compound; system; functional; number of surviving N vacancies; number of surviving Si vacancies; residual misplaced atom count (interstitial, shifted or anti-site); number of atoms relocated to another lattice site of their own species; final distance of the primary recoil atom from its original lattice site [Å]
silicon nitride; silicon recoil atom, structure: β-Si₃N₄, coordination: 4 N, cell: 182 atoms, temperature: 0 K, knock-on direction: [-0.11 -0.13 0.24 1], angle from direction to a bonded neighbor: 23°, impact parameter: 0.7 Å to N 1.6 Å ahead, recoil energy: 56.3 eV, one trajectory; r2SCAN molecular dynamics; 1; 0.00; 2; 0.00; 0.0